- one F atom replacing one O atom in amorphous Ga-Zn oxide (Ga:Zn atomic ratio 1:5), on O site, pre-defect bond distances 1.82 Å to Ga and 1.94/2.07/2.11 Å to Zn: HISS (remark: a learned potential made the glass; not checked against measurements; one site in one model) Fermi level, counted upwards from the conduction band minimum, at which the ion takes two electrons and parts into a neutral O vacancy and a distant ion (charge +1) 0.06 eV
- Cl on O's site in amorphous In-Ga oxide (In:Ga = 3:1), at an O site originally bonded to Ga at 1.81 Å, Ga at 1.99 Å, In at 2.10 Å: HSE06 (relaxed in HSE06) (remark: a learned potential made the glass; not checked against measurements; one site in one model) Fermi level, counted upwards from the conduction band minimum, at which the ion takes two electrons and parts into a neutral O vacancy and a distant ion (charge +1) 0.46 eV
- F on O's site in amorphous In-Ga oxide (In:Ga = 1:1), at an O site originally bonded to Ga at 1.82 Å, Ga at 2.01 Å, In at 2.16 Å, In at 2.20 Å: HISS (remark: a learned potential made the glass; not checked against measurements; one site in one model) Fermi level, counted upwards from the conduction band minimum, at which the ion takes two electrons and parts into a neutral O vacancy and a distant ion (charge +1) 0.28 eV
- substitutional fluorine impurity (F_O) in amorphous In-Ga-Zn-O of composition In:Ga:Zn = 2:3:1, site-averaged: DFT-HSE06 (remark: a learned potential made the glass; not checked against measurements; some of the neutral vacancies are shallow in r2SCAN, and may ionise in a larger cell) Fermi level, counted upwards from the conduction band minimum, at which the ion takes two electrons and parts into a neutral O vacancy and a distant ion (charge +1) 0.43 eV
- substitutional chlorine impurity (Cl_O) in amorphous In-Ga-Zn-O of composition In:Ga:Zn = 2:1:2, on O site, pre-defect bond distances 2.01 Å to Zn and 2.08/2.19/2.24 Å to In: HSE06 (relaxed in HSE06) (remark: a learned potential made the glass; not checked against measurements; one site in one model) Fermi level, counted upwards from the conduction band minimum, at which the ion takes two electrons and parts into a neutral O vacancy and a distant ion (charge +1) 0.09 eV
- F on O's site in amorphous Ga-Zn oxide (Ga:Zn = 1:1), at an O site originally bonded to Ga at 1.79 Å, Zn at 1.90 Å, Zn at 1.95 Å: DFT-r2SCAN (remark: a learned potential made the glass; not checked against measurements; one site in one model) Fermi level, counted upwards from the conduction band minimum, at which the ion takes two electrons and parts into a neutral O vacancy and a distant ion (charge +1) 0.11 eV
- Cl on O's site in amorphous In-Ga-Zn oxide (In:Ga:Zn = 1:3:2), at an O site originally bonded to Ga at 1.82 Å, Zn at 1.99 Å, Zn at 2.00 Å, Zn at 2.02 Å: HISS (remark: a learned potential made the glass; not checked against measurements; one site in one model) Fermi level, counted upwards from the conduction band minimum, at which the ion takes two electrons and parts into a neutral O vacancy and a distant ion (charge +1) -0.38 eV
- F on O's site in amorphous Ga-Zn oxide (Ga:Zn = 5:1), at an O site originally bonded to Ga at 1.79 Å, Ga at 1.88 Å, Ga at 1.91 Å: DFT-r2SCAN (remark: a learned potential made the glass; not checked against measurements; one site in one model; it settled at another place or with other bonds) Fermi level, counted upwards from the conduction band minimum, at which the ion takes two electrons and parts into a neutral O vacancy and a distant ion (charge +1) -0.28 eV